DFT results

| Formula | System | Method | Remark | Energy difference with respect to the film in the monoclinic phase [meV per formula unit] |
|---|---|---|---|---|
| antipolar orthorhombic (Pbca) ZrO2 with Mg on 6.25% of the cation sites and compensating vacancies on 3.12% of the O sites | clamped to the polar phase's (001) plane at -2% biaxial strain, in its own lowest orientation, one quasi-random Zr30Mg2O62 cell | DFT-PBEsol | not checked against measurements | 3.7 |
| polar orthorhombic (Pca21) ZrO2 with Ga on 12.5% of the cation sites and compensating vacancies on 3.12% of the O sites | clamped to the polar phase's (001) plane at -2% biaxial strain, in its own lowest orientation, one quasi-random Zr28Ga4O62 cell | DFT (r2SCAN) | not checked against measurements | 10.9 |